First-principles data

With r2SCAN+rVV10, we obtain for the Ca-Ir-Ga-Zn compound CaIrGaZn (No. 160) (remark: doubtful: it includes the strain energy of another functional's geometry) a formation enthalpy of -0.44 eV/atom.
Calculations on GeSe<sub>2</sub>O<sub>8</sub> (No. 12) with DFT-LDA yield a formation enthalpy of -0.78 eV/atom.